DFT results

HSE06 predicts that interstitial fluorine segregated at the Sc3Si5(11-20)/Si(001) interface (1.12×10¹⁴ atoms/cm²) (remark: another sort of site lies lower; an idealized interface; the same calculation in r2SCAN failed its lab check) has an energy relative to the main interface site (as an interstitial, in the interior of Si) of 2.34 eV, an energy relative to the main interface site (as an interstitial, in the interface) of -0.04 eV, an energy relative to the main interface site (in place of Si, in the interface) of -0.15 eV and an energy relative to the main interface site (as an interstitial, in the interior of Sc3Si5) of 0.77 eV. HSE06 gives substitutional Sb on the N site at the Pd(001)/GaN(0001) interface (1.42×10¹⁴ atoms/cm²) (remark: a lone dopant may differ; an idealized interface; the same calculation in r2SCAN failed its lab check on Si and Ge) an energy relative to the main interface site (in place of N, in the interior of GaN) of 6.28 eV, an energy relative to the main interface site (in place of N, in the fourth atomic layer of GaN) of 5.87 eV and an energy relative to the main interface site (in place of N, in the interface) of 0.00 eV. r2SCAN predicts that B substituting for Si at the C54-TiSi2(311)/Si(111) interface (1.3×10¹⁴ atoms/cm²) (remark: another sort of site lies lower; a nearly equal site gives another shift; the contact is strongly strained; a lone dopant may differ; an idealized interface; this method failed its lab check) has an energy relative to the main interface site (as an interstitial, in the interior of C54-TiSi2) of 0.16 eV. r2SCAN gives carbon substituted for arsenic at the interface of In0.25Ga0.75As grown on GaAs(001) (1.56×10¹⁴ atoms/cm²) an energy relative to the main interface site (in place of As, in the interior of GaAs) of 0.10 eV, an energy relative to the main interface site (in place of As, in the eighth atomic layer of GaAs) of 0.10 eV, an energy relative to the main interface site (in place of As, in the fourth atomic layer of GaAs) of 0.09 eV, an energy relative to the main interface site (in place of As, in the second atomic layer of GaAs) of 0.08 eV, an energy relative to the main interface site (in place of As, in the first atomic layer of In0.25Ga0.75As) of 0.00 eV and an energy relative to the main interface site (in place of As, in the interior of In0.25Ga0.75As) of -0.02 eV. HSE06 predicts that Ga in place of Ge at the interface of NiGe(001) on Ge(001) (1.03×10¹⁴ per cm²) (remark: the contact is strongly strained; an idealized interface; the same calculation in r2SCAN failed its lab check) has an energy relative to the main interface site (in place of Ge, in the interior of Ge) of 0.77 eV, an energy relative to the main interface site (in place of Ge, in the third atomic layer of Ge) of 0.41 eV, an energy relative to the main interface site (in place of Ge, in the second atomic layer of NiGe) of 0.00 eV, an energy relative to the main interface site (in place of Ge, in the third atomic layer of NiGe) of 0.22 eV and an energy relative to the main interface site (in place of Ge, in the interior of NiGe) of 0.29 eV. r2SCAN predicts that interfacial C_Si in the graded model of SiO2 on Si(111) (1.95×10¹⁴ atoms/cm²) (remark: energies inside the oxide are probably several eV too high; an idealized interface; this method failed its lab check) has an energy relative to the main interface site (in place of O, in the interior of SiO2) of 3.04 eV. r2SCAN predicts that selenium substituting for arsenic at the Au(001)/GaAs(001) interface (1.56×10¹⁴ atoms/cm²) (remark: a lone dopant may differ; an idealized interface; this method failed its lab check on Si and Ge) has an energy relative to the main interface site (in place of As, in the interior of GaAs) of 0.95 eV, an energy relative to the main interface site (in place of As, in the eighth atomic layer of GaAs) of 0.75 eV, an energy relative to the main interface site (in place of As, in the fourth atomic layer of GaAs) of 0.31 eV and an energy relative to the main interface site (in place of As, in the second atomic layer of GaAs) of 0.00 eV. HSE06 gives interstitial H at the In0.5Ga0.5As/InP(001) interface (1.43×10¹⁴ atoms/cm²) an energy relative to the main interface site (as an interstitial, in the interior of InP) of 0.00 eV, an energy relative to the main interface site (as an interstitial, in the interface) of 0.00 eV and an energy relative to the main interface site (as an interstitial, in the interior of In0.5Ga0.5As) of -0.04 eV. r2SCAN predicts that Si-for-Ga substitution at the HfN(111)/GaN(0001) interface (2.85×10¹⁴ atoms/cm²) (remark: a lone dopant may differ; an idealized interface; this method failed its lab check on Si and Ge) has an energy relative to the main interface site (in place of Ga, in the interior of GaN) of 1.11 eV, an energy relative to the main interface site (in place of Ga, in the fifth atomic layer of GaN) of 0.79 eV, an energy relative to the main interface site (in place of Ga, in the third atomic layer of GaN) of 0.54 eV and an energy relative to the main interface site (in place of Ga, in the first atomic layer of GaN) of 0.00 eV. r2SCAN predicts that B substituting for Si at the WSi2(110)/Si(111) interface (1.95×10¹⁴ atoms/cm²) (remark: the contact is strongly strained; a lone dopant may differ; an idealized interface; this method failed its lab check) has an energy relative to the main interface site (in place of Si, in the interior of WSi2) of 1.60 eV. r2SCAN gives Ga-for-Si substitution at the rough interface of SiO2 with (001)-oriented Si (1.69×10¹⁴ atoms/cm²) (remark: energies inside the insulator are largely the cost of charging the slab; an idealized interface; this method failed its lab check) an energy relative to the main interface site (in place of Si, in the interior of SiO2) of 5.00 eV. r2SCAN predicts that N incorporated on Ge or Si sites at the boundary between the Si0.5Ge0.5 layer and the underlying Si(110) (1.19×10¹⁴ atoms/cm²) (remark: another sort of site lies lower; the alloy is an ordered stand-in) has an energy relative to the main interface site (in place of Si, in the interior of Si) of 0.10 eV, an energy relative to the main interface site (as an interstitial, in the interior of Si) of -0.06 eV, an energy relative to the main interface site (in place of Si, in the fifth atomic layer of Si) of 0.31 eV, an energy relative to the main interface site (in place of Si, in the third atomic layer of Si) of 0.29 eV, an energy relative to the main interface site (in place of Si, in the second atomic layer of Si) of 0.03 eV and an energy relative to the main interface site (in place of Si, in the first atomic layer of Si) of 0.00 eV. HSE06 gives N substituting for Si at the C54-TiSi2(111)/Si(001) interface (1.12×10¹⁴ atoms/cm²) (remark: another sort of site lies lower; an idealized interface; the same calculation in r2SCAN failed its lab check) an energy relative to the main interface site (in place of Si, in the third atomic layer of Si) of 0.81 eV, an energy relative to the main interface site (as an interstitial, in the interface) of -0.14 eV, an energy relative to the main interface site (in place of Si, in the first atomic layer of Si) of 0.00 eV and an energy relative to the main interface site (in place of Si, in the interior of C54-TiSi2) of 3.27 eV. HSE06 gives GeO2 on Ge(001) with N incorporated on Ge sites at the interface (1.55×10¹⁴ atoms/cm²) (remark: another sort of site lies lower; energies inside the oxide are probably several eV too high; an idealized interface; this method failed its lab check) an energy relative to the main interface site (in place of Ge, in the interior of Ge) of 0.87 eV, an energy relative to the main interface site (in place of Ge, in the second atomic layer of Ge) of 0.00 eV, an energy relative to the main interface site (in place of O, in the interface) of -0.56 eV and an energy relative to the main interface site (in place of Ge, in the interior of GeO2) of 6.92 eV. HSE06 predicts that H_i at the Pt(001)/GaN(0001) interface (1.42×10¹⁴ atoms/cm²) (remark: a lone dopant may differ; an idealized interface; the same calculation in r2SCAN failed its lab check on Si and Ge) has an energy relative to the main interface site (as an interstitial, in the interior of GaN) of 2.47 eV, an energy relative to the main interface site (as an interstitial, in the interface) of 0.00 eV and an energy relative to the main interface site (as an interstitial, in the interior of Pt) of 0.68 eV. HSE06 predicts that Pb incorporated on Ge or Si sites at the boundary between the Si0.5Ge0.5 layer and the underlying Si(110) (1.19×10¹⁴ atoms/cm²) (remark: the alloy is an ordered stand-in) has an energy relative to the main interface site (in place of Si, in the interior of Si) of 0.01 eV, an energy relative to the main interface site (in place of Si, in the third atomic layer of Si) of 0.00 eV, an energy relative to the main interface site (in place of Si, in the first atomic layer of Si) of 0.00 eV and an energy relative to the main interface site (in place of Si, in the interior of Si0.5Ge0.5) of 0.02 eV. r2SCAN predicts that S substituting for Ge or Si at the CoSi2(001)/Si0.5Ge0.5(001) interface (1.62×10¹⁴ atoms/cm²) (remark: another sort of site lies lower; a nearly equal site gives another shift; the contact is strongly strained; a lone dopant may differ; an idealized interface; this method failed its lab check) has an energy relative to the main interface site (as an interstitial, in the interior of Si0.5Ge0.5) of 1.77 eV, an energy relative to the main interface site (in place of Ge, in the interior of Si0.5Ge0.5) of 1.56 eV, an energy relative to the main interface site (in place of Ge, in the seventh atomic layer of Si0.5Ge0.5) of 1.52 eV, an energy relative to the main interface site (in place of Si, in the third atomic layer of Si0.5Ge0.5) of 1.17 eV, an energy relative to the main interface site (in place of Si, in the first atomic layer of Si0.5Ge0.5) of 0.45 eV and an energy relative to the main interface site (in place of Si, in the first atomic layer of CoSi2) of 0.00 eV. r2SCAN predicts that Si in place of Ga or In at the interface of In0.5Ga0.5P on GaAs(001) (1.56×10¹⁴ per cm²) has an energy relative to the main interface site (in place of Ga, in the interior of In0.5Ga0.5P) of 0.09 eV and an energy relative to the main interface site (in place of In, in the interior of In0.5Ga0.5P) of -0.13 eV. HSE06 gives N in place of C at the interface of TiC(111) on 4H-SiC(0001) (3.05×10¹⁴ per cm²) (remark: a lone dopant may differ; an idealized interface; the same calculation in r2SCAN failed its lab check on Si and Ge) an energy relative to the main interface site (in place of C, in the interior of 4H-SiC) of 2.22 eV, an energy relative to the main interface site (in place of C, in the fourth atomic layer of 4H-SiC) of 1.60 eV, an energy relative to the main interface site (in place of C, in the second atomic layer of TiC) of 0.00 eV and an energy relative to the main interface site (in place of C, in the interior of TiC) of -0.25 eV. HSE06 gives germanium substituting for gallium at the Au(001)/GaAs(001) interface (1.56×10¹⁴ atoms/cm²) (remark: an idealized interface; the same calculation in r2SCAN failed its lab check on Si and Ge) an energy relative to the main interface site (in place of Ga, in the interior of GaAs) of 0.99 eV, an energy relative to the main interface site (in place of Ga, in the third atomic layer of GaAs) of 0.26 eV and an energy relative to the main interface site (in place of Ga, in the first atomic layer of GaAs) of 0.00 eV. r2SCAN predicts that substitutional C on the Si site at the C49-TiSi2(021)/Si(110) interface (1.19×10¹⁴ atoms/cm²) (remark: the contact is strongly strained; an idealized interface; this method failed its lab check) has an energy relative to the main interface site (in place of Si, in the interior of Si) of 0.88 eV, an energy relative to the main interface site (in place of Si, in the fifth atomic layer of Si) of 0.79 eV, an energy relative to the main interface site (in place of Si, in the third atomic layer of Si) of 0.56 eV, an energy relative to the main interface site (in place of Si, in the second atomic layer of Si) of 0.00 eV, an energy relative to the main interface site (in place of Si, in the first atomic layer of Si) of 0.11 eV and an energy relative to the main interface site (as an interstitial, in the interface) of 0.01 eV. HSE06 predicts that Te in place of Ge at the interface of NiGe(101) on Ge(111) (1.79×10¹⁴ per cm²) (remark: an idealized interface; the same calculation in r2SCAN failed its lab check) has an energy relative to the main interface site (in place of Ge, in the interior of Ge) of 2.69 eV, an energy relative to the main interface site (in place of Ge, in the third atomic layer of Ge) of 1.73 eV, an energy relative to the main interface site (in place of Ge, in the first atomic layer of NiGe) of 0.00 eV and an energy relative to the main interface site (in place of Ge, in the interior of NiGe) of 1.23 eV. HSE06 gives Ni in place of W at the interface of WSi2(110) on Si(111) (1.95×10¹⁴ per cm²) (remark: another sort of site lies lower; the contact is strongly strained; a lone dopant may differ; an idealized interface; the same calculation in r2SCAN failed its lab check) an energy relative to the main interface site (in place of Si, in the first atomic layer of WSi2) of -1.02 eV, an energy relative to the main interface site (in place of W, in the second atomic layer of WSi2) of 0.00 eV and an energy relative to the main interface site (in place of W, in the interior of WSi2) of 1.08 eV. HSE06 gives Fe_Al or Fe_Ga at the AlAs/GaAs(001) interface (1.56×10¹⁴ atoms/cm²) an energy relative to the main interface site (in place of Ga, in the interior of GaAs) of 0.00 eV, an energy relative to the main interface site (in place of Ga, in the fourth atomic layer of GaAs) of 0.01 eV, an energy relative to the main interface site (in place of Ga, in the second atomic layer of GaAs) of 0.00 eV and an energy relative to the main interface site (in place of Al, in the interior of AlAs) of 0.01 eV.